DFT results

r²SCAN+rVV10 gives lanthanum magnesium silver arsenide (LaMgAgAs₂) (#156) a total magnetic moment per atom of 0.00 Bohr magnetons per atom.
DFT-r2SCAN gives the Mn-Co-Ru-Sn compound MnCoRuSn (#216) a total magnetic moment per atom of 0.00 Bohr magnetons per atom.
DFT-r2SCAN predicts that K₄Bi₃SbO₁₂ (#2) has a total magnetic moment per atom of 0.00 Bohr magnetons per atom.
r²SCAN+rVV10 predicts that CdI2-type manganese diiodide has a total magnetic moment per atom of 0.00 Bohr magnetons per atom.
DFT-r2SCAN predicts that gadolinium hafnium oxide (Gd₂HfO₅) (#62) (remark: the magnetic order is undecided) has a total magnetic moment per atom of 0.00 Bohr magnetons per atom.
DFT-r2SCAN predicts that the Rh-Ti-Al compound Rh₂TiAl (#139) has a total magnetic moment per atom of 0.00 Bohr magnetons per atom.
DFT-r2SCAN gives Pa4Re7Ge6 (Im-3m) a total magnetic moment per atom of 0.00 Bohr magnetons per atom.
DFT-r2SCAN gives potassium vanadium sulfide (KV₁₀S₄) (#123) a total magnetic moment per atom of 0.00 Bohr magnetons per atom.
DFT-r2SCAN gives sodium calcium silver telluride (NaCa₄Ag₂Te₆) (#164) a total magnetic moment per atom of 0.00 Bohr magnetons per atom.
DFT-r2SCAN gives Hf9N8Te8 (Pmm2) a total magnetic moment per atom of 0.00 Bohr magnetons per atom.
DFT-r2SCAN gives the Ta-Nb-Sn compound Ta₃Nb₃Sn₂ (#99) a total magnetic moment per atom of 0.00 Bohr magnetons per atom.
r²SCAN+rVV10 gives TiTa3S6 (P6322) (remark: the magnetic order is undecided) a total magnetic moment per atom of 0.10 Bohr magnetons per atom.
DFT-HSE06 gives magnesium nickel titanium oxide (MgNiTi₄O₁₀) (#51) a total magnetic moment per atom of 0.00 Bohr magnetons per atom.
r²SCAN+rVV10 gives zinc beryllium sulfide (ZnBeS₂) (#33) a total magnetic moment per atom of 0.00 Bohr magnetons per atom.
r²SCAN+rVV10 gives gold vanadium molybdenum oxide (AuV₁₃Mo₁₄O₇₇) (#146) a total magnetic moment per atom of 0.00 Bohr magnetons per atom.
DFT-r2SCAN predicts that Sr₃Ir₈Ge₇Si (#99) has a total magnetic moment per atom of 0.00 Bohr magnetons per atom.